Q: What does r2SCAN give for a single copper impurity atom in Nb3C in Pmmn?
A: The enthalpy of solution of Cu is 2.07 eV, the E_sol(Cu) at the solubility limit is 2.10 eV, the volume change per Cu solute atom is -4.6 Å³ and the change in heat of solution ΔH_sol on going from the elemental reference to saturation is 0.03 eV.

Q: What does r2SCAN give for a dilute Cu solute in Ir3B2 in Fdd2?
A: The enthalpy of solution of Cu is 0.41 eV, the E_sol(Cu) at the solubility limit is 0.45 eV, the volume change per Cu solute atom is -1.7 Å³ and the change in heat of solution ΔH_sol on going from the elemental reference to saturation is 0.04 eV.

Q: What does r2SCAN give for a single copper impurity atom in FeIr4 in I4/m?
A: The enthalpy of solution of Cu is 0.25 eV, the E_sol(Cu) at the solubility limit is 0.25 eV, the volume change per Cu solute atom is -0.5 Å³ and the change in heat of solution ΔH_sol on going from the elemental reference to saturation is 0.00 eV.

Task: estimate the r2SCAN result for a dilute Cu solute in Zr5C4 in R-3m.
Answer: enthalpy of solution of Cu 1.31 eV, E_sol(Cu) at the solubility limit 1.48 eV, volume change per Cu solute atom 8.2 Å³ and change in heat of solution ΔH_sol on going from the elemental reference to saturation 0.16 eV